the gas-phase protolysis MoO(CH3O)2Cl2 + CH3OH → MoO(CH3O)3Cl + HCl was studied in ωB97X-D3(BJ), where its interatomic distance R(Mo-O) of the newly created bond in the first product equals 1.86 Å, its Mayer bond order of the new Mo-O bond in the first product equals 1.03, its Mo Hirshfeld charge (first product) equals 0.95 e, its newly formed H–Cl bond distance in product 2 equals 1.28 Å and its Mayer bond order between the newly bonded H and Cl atoms in the second product equals 0.99. A Si atom (bonded to 3 O at 1.62 to 1.65 Å and 1 Si at 2.39 Å; 1.3 Å from the defect's centre; 3.8 Å into the amorphous SiO2 from the interface) at an O vacancy (charge 0; 3.2 Å into the amorphous SiO2 from the interface) in a stack of amorphous SiO₂/amorphous InGaZnO₄ heterostructure was studied in r²SCAN ΔSCF on HSE06 geometries (remark: atoms' shifts narrowly missed their lab check; one small model of the interface; the frozen core made Si's shifts 12% too large in test molecules), where its Si 2p core-level shift with respect to the mean binding energy in the interior of a-SiO₂ without the defect equals -0.95 eV. Within HISS + one-dimensional multiphonon theory with HSE06 coupling, Fe at the Y position (Fe_Y) in cubic Y₂O₃ (Ia3̄, #206) (at the Y site with 6 O neighbors (average distance 2.28 Å), spin moment 3 μB in the +2 charge state and 4 μB in the +1 charge state) (remark: the host also self-traps holes; such values missed their lab check badly, and real capture can be far faster) is found to have a hole-capture cross section of the +1 charge state at room temperature, direct multiphonon process of 1.9e-19 cm². Within HSE06 ΔSCF on r²SCAN+rVV10 geometries, an N atom (in C8H24HfN4; bonded to 2 C and Hf, and to Ge of the surface) of reacted Hf(NMe2)4 (turned into C8H24ClHfN4 (with Cl from the slab, on Ge)) on (2×1)-reconstructed Ge(100) surface with each dimer atom capped by one Cl (coverage = 0.78/nm2) (remark: not checked against measurements; other products may be lower) is found to have a shift of the nitrogen 1s binding energy from that of nitrogen bonded to 2 C and one Hf in tetrakis(dimethylamino)hafnium vapour of 1.44 eV. Os migration by the vacancy mechanism in Ti2CN (I41/amd) (an ordered alloy, on Ti's site, paired with a vacancy of Ti) was studied in RPBE on r²SCAN geometries (remark: not checked against measurements; activation energies built on it missed their lab check), where its energy barrier for migration parallel to [100] equals 3.92 eV, its upper bound on the 3D migration barrier equals 4.10 eV and its E_saddle,max (solute hops) − E_min (solute–vacancy pair) equals 3.62 eV. Within HSE06 on r²SCAN+rVV10 geometries, wurtzite-structure AlN containing 16.7 at.% calcium and 16.7 at.% tin relative to total cations (fully relaxed Al₃₂Ca₈Sn₈N₄₈ supercell, one special quasi-random structure) (remark: this method missed its lab check) is found to have a calculated bandgap energy (counting any defect levels) of 2.2 eV. The etch reaction HfF4(s) + 3 Hdmae(g) → HfF(dmae)3(g) + 3 HF(g) (dmae = 2-dimethylaminoethoxide) of HfF₄ bulk phase (C2/c) was studied in HSE06-D3(BJ)//r²SCAN+rVV10 (remark: only r2SCAN+rVV10 has a lab check's verdict), where its overall reaction energy per atom removed equals 2.39 eV. Within HSE06, V_O + F near the interface of a-Al₂O₃ on a-SiO₂ (in the amorphous SiO₂, 1.7 Å away from interface 1) (remark: one site in one model; not checked against measurements) is found to have a binding energy of F relative to a free F atom (positive if bound), charge state +1 before and after binding of 6.76 eV, a binding energy of F relative to a free F atom (positive if bound), charge state 0 before and after binding of 3.12 eV, a binding energy of F relative to a free F atom (positive if bound), Fermi level at the VBM of amorphous Al₂O₃ of 3.67 eV and a detachment energy of fluorine as a free atom when the Fermi level lies at midgap of amorphous Al₂O₃ of 6.38 eV. a shorted capacitor of wurtzite Al0.67Sc0.33N (0001) between Ti-ended TiN(111) electrodes (8 cation planes thick, ordered alloy with zigzag chains of the rarer cation, rock-salt TiN strained to fit the film, abrupt single-domain model, polarized from bottom to top, with one added N atom in the layer of cation plane 4 from the bottom, one per 55 Å², neutral cell, planes counted from the interface that the polarization points away from) was studied in r²SCAN+rVV10 (remark: not checked against measurements; the electrode is strained by up to 5.6%), where its PDOS of cation plane 7 at the Fermi level equals 0.0079 per eV per cation and its PDOS of cation plane 8 at the Fermi level equals 0.031 per eV per cation. The Be–Al complex (Be_Ga–Al_Ga) in wurtzite GaN (charge 0, spin 1/2, about Cs symmetry, nucleus: N with 1 Al at 1.89 Å and 2 Ga at 1.94 Å, with the most spin) was studied in PBEsol on HSE06 geometries, where its isotropic part of the nitrogen-14 hyperfine tensor equals 16.4 MHz, its ¹⁴N anisotropic hyperfine constant b (A∥ = a + 2b) equals 25.0 MHz, its e²Qq/h (¹⁴N) equals 2.83 MHz and its N↑ − N↓ in the atom's Voronoi cell equals 0.550 electrons. the nitrogen vacancy with an added hydrogen atom near the interface of Si₃N₄ deposited on the polar faces of GaN (amorphous Si₃N₄ on GaN(0001̄) (N face), interface no. 2, 1.4 Å from the interface into the Si₃N₄) was studied in HSE06 (remark: one site in one model), where its net spin polarization N↑ − N↓ in charge state 0 equals 0.00 Bohr magnetons, its minimum bond length at the H atom (H–Si bond), charge state 0 equals 1.472 Å and its intrinsic atomic orbital charge, H atom, q = 0 equals -0.21 e. the product complex of the gas-phase abstraction Rh(EtCp)(CO)2 + O → Rh(cyclo[C(CHCH3)CHCHCHCH])(CO)2 + OH (triplet) was studied in ωB97X-D3(BJ), where its entropy difference ΔS vs. free reactants (298 K, 1 bar) equals -99.3 J/(mol K), its length of the extra rhodium-oxygen bond connecting the two reaction partners equals 2.26 Å, its Rh-O Mayer bond order (extra bond between the reactants) equals 0.66, its Hirshfeld charge of the first reactant fragment equals 0.46 e and its α minus β electron population on the first reactant's atoms equals 1.68. S at the O position (S_O) in ordered Hf₀.₅Zr₀.₅O₂ (Pc, #7) (on the O sublattice with 2 Hf and 1 Zr neighbours, average bond length 2.11 Å, total magnetization 1 μB for q = +3 and 0 μB for q = +2, in a metastable structure at q = +3) was studied in DD-r²SCAN (remark: one charge is never the lowest (negative U); such values missed their lab check), where its Franck–Condon shift d_FC in charge state +3, from the geometry of charge state +2 equals 0.93 eV, its S (q = +3, from the q = +2 geometry) equals 28, its effective vibrational quantum ħΩ at charge +3 along the generalized coordinate Q between charge states +3 and +2 equals 26 meV, its Franck–Condon shift d_FC in charge state +2, from the geometry of charge state +3 equals 1.37 eV, its S (q = +2, from the q = +3 geometry) equals 40 and its effective vibrational quantum ħΩ at charge +2 along the generalized coordinate Q between charge states +3 and +2 equals 30 meV. The etch step (*N)2(*NH)Si(CH3) + HF(g) → (*N)2(*NH)SiF + CH4(g) (HF replacing CH3) on (0001) surface of β-Si₃N₄ terminated by NH₂ (6.0 nm⁻²) and NH (6.0 nm⁻²) (in-plane cell area of 1.50 nm²) was studied in transition-state theory on rev-vdW-DF2//r²SCAN+rVV10 (remark: r2SCAN+rVV10 missed its lab check on barriers; a higher saddle may lie on the way), where its log₁₀ of the barrier-crossing rate (s⁻¹ per free site) from the gas phase at 250 °C and 1 Torr equals -8.7, its log₁₀ of the barrier-crossing rate (s⁻¹ per free site) from the gas phase at 600 °C and 1 Torr equals -3.9, its log10 of the elementary-step rate constant in s⁻¹ from the adsorbed state at T = 25 °C equals -19.6, its log10 of the elementary-step rate constant in s⁻¹ from the adsorbed state at T = 250 °C equals -5.4 and its log10 of the elementary-step rate constant in s⁻¹ from the adsorbed state at T = 600 °C equals 2.1. amorphous Ga-Zn-O with Ga:Zn = 5:1 (defect-free, melt-quenched sample 3) was studied in r²SCAN ΔSCF (remark: such values missed their lab check; a learned potential made the glass), where its Δ(ΔBE) vs. crystalline β-Ga₂O₃ (mean O 1s BE minus mean Ga 2p BE) equals -0.09 eV and its offset of the average oxygen 1s minus zinc 2p binding-energy difference from the crystalline ZnO value equals -0.05 eV. a freestanding (001)-oriented ZrO₂ thin film 6 cation layers thick, cut from the ferroelectric orthorhombic Pca2_1 phase (polar along c, added F⁻/H⁺ ion pairs at 1 per 27 Å² cell, anion on the positive face and cation on the negative) was studied in LDA on r²SCAN+rVV10 geometries (remark: not checked against measurements; rough, as the bare film leaves this phase), where its E_ads per charge pair put on the faces of the bare film by taking up HF (negative if favourable) equals -1.663 eV. Within HSE06, a Si vacancy with added H near the interface of HfSiO4 on Si(001) (3.1 Å into the Si from interface 1, the upper (001) face of Si against HfSiO4) (remark: one site in one model; includes a wider rearrangement of the stack; the defect moves or rebonds away from this site; its depth differs with its charge; not checked against measurements) is found to have a BE relative to gas-phase atomic H (E_F − E_V = 0 in Si, positive = favorable binding) of 2.14 eV. The Sn–Li complex (Sn_Ga–Li_Ga) in β-Ga₂O₃ (C2/m, #12) (charge +1, spin 1, on the Ga site with 4 O at a mean 1.84 Å and the Ga site with 6 O at a mean 2.00 Å, about Cs symmetry, nucleus: Sn with 6 O at 2.01 to 2.12 Å, part of the defect, 4.49 Å from the atom with the most spin) was studied in PBEsol on HSE06 geometries, where its N↑ − N↓ in the atom's Voronoi cell equals 0.000 electrons. Within ωB97X-D3(BJ), gaseous VCl3(NiPr2)⁻ (triplet, anion of: trichloro(diisopropylamido)vanadium) is found to have a Hirshfeld partial charge on vanadium of 0.26 e, a Hirshfeld charge on each Cl atom of -0.34 e, a Hirshfeld charge of the NiPr₂ ligand of -0.26 e, a Hirshfeld spin population on the V atom of 1.82, a Hirshfeld spin population on each Cl atom of 0.04 and a Hirshfeld spin population on the diisopropylamido ligand of 0.02. Within ωB97M-V/SMD//B3LYP-D4 with no outer waters, the aqueous conversion of [Sb(H3SiO4)2(OH)(H2O)] (seesaw, singlet, ligand bound by 2 O, protonated at O ×6) to [Sb(H3SiO4)2(OH)(H2O)2] (square pyramidal, singlet, ligand bound by 2 O, protonated at O ×6) (balanced by liquid water; ligand, in any protonation state: silicate) (remark: not checked against measurements) is found to have a standard-state Gibbs free energy change (25 °C) of 14.4 kJ mol⁻¹. the reaction chd* → cyclo[CH2CHCHCHCHCH]* + H* on Mo/Si-terminated tetragonal MoSi2(110) (chd: 1,3-cyclohexadiene) was studied in harmonic transition-state theory on optB88-vdW//rev-vdW-DF2 (remark: the same calculation in rev-vdW-DF2 missed its lab check on barriers; the barrier may be too low, as DFT didn't follow the whole path), where its log10 of the rate constant of the forward reaction in s⁻¹ at 200 °C equals 3.8, its log10 of the rate constant of the forward reaction in s⁻¹ at 300 °C equals 5.4, its log10 of the rate constant of the forward reaction in s⁻¹ at 400 °C equals 6.6, its log10 of the reverse reaction rate per site in s⁻¹ at unit coverages and 300 °C equals 7.1 and its reactive sticking coefficient at 300 °C (log10) equals 0.0. Within rev-vdW-DF2, Ta(CH₃O)₅(NH) adsorbed on the N termination of epsilon-TaN(101̄1) is found to have a d_min(Ta_ads-Ta_surf) of 3.21 Å, a shortest adsorbate-to-substrate O–Ta bond distance of 2.11 Å, a shortest adsorbate-to-substrate N–Ta bond distance of 2.08 Å, a longest Ta-O bond length in the adsorbate of 2.22 Å, a longest C-O bond length in the adsorbate of 1.44 Å and a r(Ta–N) within the adsorbate of 2.05 Å. Cl_Te substitutional defect at a 30° Shockley partial with Te core in cubic ZnTe (F4̄3m, #216) (b = 1/6⟨112⟩, ξ ∥ ⟨110⟩, slip plane (111), lowest-energy core configuration found, one defect every 17.3 Å along the line) was studied in HSE06 on r²SCAN geometries (remark: not checked against measurements), where its most stable charge state at the dislocation core with the Fermi level at mid-gap equals 1 e, its most stable charge state in the bulk with the Fermi level at mid-gap equals 1 e and its charge transition level ε(+1/-1) in the bulk, relative to the VBM equals 1.79 eV. Within r²SCAN on HSE06 geometries, the Zn–Hf complex (Zn_In–Hf_In) in bixbyite In₂O₃ (charge +1, spin 1/2, on the In site with 6 O at a mean 2.19 Å and the In site with 6 O at a mean 2.19 Å, about C1 symmetry, nucleus: In with 6 O at 2.16 to 2.24 Å, 2.24 Å from the atom with the most spin) (remark: a lower, rearranged state exists; the isotropic part lacks core polarization) is found to have an indium-115 isotropic HFC constant of -77.1 MHz and a ¹¹⁵In dipolar hyperfine coupling T (A∥ = A_iso + 2T) of -0.44 MHz.